- reaction Pt(MeCp)(CH3)3* + H* → Pt(MeCp)(CH3)2* + CH4* on Pt(111): RPBE//rev-vdW-DF2 (remark: this method puts whole depositions too far uphill; an adsorbate's ring lies on the surface, and has nearly left its metal) reaction energy (each species adsorbed separately) -1.51 eV
- CH3NC(CH3)(O)NCH3* → CH3NC(CH3)O* + CH3N* on Cu(111): rev-vdW-DF2 (remark: not checked against measurements) reaction energy (each species adsorbed separately) -1.40 eV